G0W0@ωB97X-D3(BJ)//ωB97X-D3(BJ) run on gaseous TaF4(OtBu), name: (tert-butoxo)tetrafluorotantalum (remark: not checked against measurements) finished: ionization energy of occupied level 7, counted from the highest, degenerate levels grouped = 14.6 eV, ionization energy of occupied level 8, counted from the highest, degenerate levels grouped = 14.8 eV, ionization energy of occupied level 9, counted from the highest, degenerate levels grouped = 15.0 eV, ionization energy of occupied level 10, counted from the highest, degenerate levels grouped = 15.2 eV, ionization energy of occupied level 11, counted from the highest, degenerate levels grouped = 15.5 eV, ionization energy of occupied level 12, counted from the highest, degenerate levels grouped = 16.0 eV
G0W0@ωB97X-D3(BJ)//ωB97X-D3(BJ) run on gaseous tBuCl, name: tert-butyl chloride finished: ionization energy of occupied level 7, counted from the highest, degenerate levels grouped = 16.1 eV, ionization energy of occupied level 8, counted from the highest, degenerate levels grouped = 18.5 eV
G0W0@ωB97X-D3(BJ)//ωB97X-D3(BJ) run on gaseous CrF2, name: chromium difluoride (remark: not checked against measurements) finished: ionization energy of occupied level 7, counted from the highest, degenerate levels grouped = 15.0 eV, ionization energy of occupied level 8, counted from the highest, degenerate levels grouped = 15.4 eV, ionization energy of occupied level 9, counted from the highest, degenerate levels grouped = 15.8 eV, ionization energy of occupied level 10, counted from the highest, degenerate levels grouped = 35.2 eV
G0W0@ωB97X-D3(BJ)//ωB97X-D3(BJ) run on gaseous WCp2H, name: bis(cyclopentadienyl)hydridotungsten (remark: not checked against measurements) finished: ionization energy of occupied level 7, counted from the highest, degenerate levels grouped = 9.7 eV, ionization energy of occupied level 8, counted from the highest, degenerate levels grouped = 9.9 eV, ionization energy of occupied level 9, counted from the highest, degenerate levels grouped = 12.4 eV, ionization energy of occupied level 10, counted from the highest, degenerate levels grouped = 13.1 eV, ionization energy of occupied level 11, counted from the highest, degenerate levels grouped = 13.9 eV, ionization energy of occupied level 12, counted from the highest, degenerate levels grouped = 14.0 eV
G0W0@ωB97X-D3(BJ)//ωB97X-D3(BJ) run on gaseous CF3NF2, name: pentafluoromethylamine finished: ionization energy of occupied level 7, counted from the highest, degenerate levels grouped = 19.3 eV
G0W0@ωB97X-D3(BJ)//ωB97X-D3(BJ) run on gaseous TaF5(PH3), name: pentafluoro(phosphine)tantalum (remark: not checked against measurements) finished: ionization energy of occupied level 7, counted from the highest, degenerate levels grouped = 16.7 eV, ionization energy of occupied level 8, counted from the highest, degenerate levels grouped = 17.0 eV, ionization energy of occupied level 9, counted from the highest, degenerate levels grouped = 17.3 eV, ionization energy of occupied level 10, counted from the highest, degenerate levels grouped = 22.8 eV, ionization energy of occupied level 11, counted from the highest, degenerate levels grouped = 35.7 eV, ionization energy of occupied level 12, counted from the highest, degenerate levels grouped = 36.6 eV
G0W0@ωB97X-D3(BJ)//ωB97X-D3(BJ) run on gaseous SiCl2I, name: dichloroiodosilyl radical (remark: not checked against measurements) finished: ionization energy of occupied level 7, counted from the highest, degenerate levels grouped = 12.7 eV, ionization energy of occupied level 8, counted from the highest, degenerate levels grouped = 13.2 eV, ionization energy of occupied level 9, counted from the highest, degenerate levels grouped = 13.7 eV, ionization energy of occupied level 10, counted from the highest, degenerate levels grouped = 13.9 eV, ionization energy of occupied level 11, counted from the highest, degenerate levels grouped = 14.6 eV, ionization energy of occupied level 12, counted from the highest, degenerate levels grouped = 17.0 eV
G0W0@ωB97X-D3(BJ)//ωB97X-D3(BJ) run on gaseous HfCp2F2, name: bis(cyclopentadienyl)difluorohafnium (remark: not checked against measurements) finished: ionization energy of occupied level 7, counted from the highest, degenerate levels grouped = 13.4 eV, ionization energy of occupied level 8, counted from the highest, degenerate levels grouped = 13.5 eV, ionization energy of occupied level 9, counted from the highest, degenerate levels grouped = 13.5 eV, ionization energy of occupied level 10, counted from the highest, degenerate levels grouped = 13.6 eV, ionization energy of occupied level 11, counted from the highest, degenerate levels grouped = 13.9 eV, ionization energy of occupied level 12, counted from the highest, degenerate levels grouped = 14.1 eV
G0W0@ωB97X-D3(BJ)//ωB97X-D3(BJ) run on gaseous Hf(NMe2)2, name: bis(dimethylamido)hafnium (remark: not checked against measurements) finished: ionization energy of occupied level 7, counted from the highest, degenerate levels grouped = 13.9 eV, ionization energy of occupied level 8, counted from the highest, degenerate levels grouped = 15.2 eV, ionization energy of occupied level 9, counted from the highest, degenerate levels grouped = 15.5 eV, ionization energy of occupied level 10, counted from the highest, degenerate levels grouped = 15.5 eV, ionization energy of occupied level 11, counted from the highest, degenerate levels grouped = 16.0 eV, ionization energy of occupied level 12, counted from the highest, degenerate levels grouped = 19.9 eV
G0W0@ωB97X-D3(BJ)//ωB97X-D3(BJ) run on gaseous Ge(CF3), name: (trifluoromethyl)germanium (remark: not checked against measurements) finished: ionization energy of occupied level 7, counted from the highest, degenerate levels grouped = 16.1 eV, ionization energy of occupied level 8, counted from the highest, degenerate levels grouped = 16.5 eV, ionization energy of occupied level 9, counted from the highest, degenerate levels grouped = 16.5 eV, ionization energy of occupied level 10, counted from the highest, degenerate levels grouped = 19.6 eV, ionization energy of occupied level 11, counted from the highest, degenerate levels grouped = 19.6 eV, ionization energy of occupied level 12, counted from the highest, degenerate levels grouped = 19.8 eV
G0W0@ωB97X-D3(BJ)//ωB97X-D3(BJ) run on gaseous Rh(NH2), name: amidorhodium (remark: not checked against measurements) finished: ionization energy of occupied level 7, counted from the highest, degenerate levels grouped = 8.9 eV, ionization energy of occupied level 8, counted from the highest, degenerate levels grouped = 9.0 eV, ionization energy of occupied level 9, counted from the highest, degenerate levels grouped = 10.8 eV, ionization energy of occupied level 10, counted from the highest, degenerate levels grouped = 12.8 eV, ionization energy of occupied level 11, counted from the highest, degenerate levels grouped = 13.3 eV, ionization energy of occupied level 12, counted from the highest, degenerate levels grouped = 15.7 eV
G0W0@ωB97X-D3(BJ)//ωB97X-D3(BJ) run on gaseous GeCl2(OMe2), name: dichloro(dimethyl ether)germanium finished: ionization energy of occupied level 7, counted from the highest, degenerate levels grouped = 12.7 eV, ionization energy of occupied level 8, counted from the highest, degenerate levels grouped = 13.8 eV, ionization energy of occupied level 9, counted from the highest, degenerate levels grouped = 14.8 eV, ionization energy of occupied level 10, counted from the highest, degenerate levels grouped = 15.4 eV, ionization energy of occupied level 11, counted from the highest, degenerate levels grouped = 16.1 eV, ionization energy of occupied level 12, counted from the highest, degenerate levels grouped = 17.5 eV
G0W0@ωB97X-D3(BJ)//ωB97X-D3(BJ) run on gaseous Cr(CO)4, name: tetracarbonylchromium (remark: not checked against measurements) finished: ionization energy of occupied level 7, counted from the highest, degenerate levels grouped = 15.9 eV, ionization energy of occupied level 8, counted from the highest, degenerate levels grouped = 16.3 eV, ionization energy of occupied level 9, counted from the highest, degenerate levels grouped = 18.3 eV, ionization energy of occupied level 10, counted from the highest, degenerate levels grouped = 18.9 eV, ionization energy of occupied level 11, counted from the highest, degenerate levels grouped = 19.2 eV, ionization energy of occupied level 12, counted from the highest, degenerate levels grouped = 34.0 eV
G0W0@ωB97X-D3(BJ)//ωB97X-D3(BJ) run on gaseous Zr(OMe)3(OSiMe3), name: trimethoxo(trimethylsiloxo)zirconium (remark: not checked against measurements) finished: ionization energy of occupied level 7, counted from the highest, degenerate levels grouped = 12.8 eV, ionization energy of occupied level 8, counted from the highest, degenerate levels grouped = 13.4 eV, ionization energy of occupied level 9, counted from the highest, degenerate levels grouped = 13.7 eV, ionization energy of occupied level 10, counted from the highest, degenerate levels grouped = 14.3 eV, ionization energy of occupied level 11, counted from the highest, degenerate levels grouped = 15.2 eV, ionization energy of occupied level 12, counted from the highest, degenerate levels grouped = 15.2 eV
G0W0@ωB97X-D3(BJ)//ωB97X-D3(BJ) run on gaseous Ge(NCO)4, name: tetrakis(isocyanato)germane finished: ionization energy of occupied level 7, counted from the highest, degenerate levels grouped = 18.1 eV, ionization energy of occupied level 8, counted from the highest, degenerate levels grouped = 18.9 eV
G0W0@ωB97X-D3(BJ)//ωB97X-D3(BJ) run on gaseous Cu(OH), name: hydroxocopper (remark: not checked against measurements) finished: ionization energy of occupied level 7, counted from the highest, degenerate levels grouped = 14.7 eV, ionization energy of occupied level 8, counted from the highest, degenerate levels grouped = 28.4 eV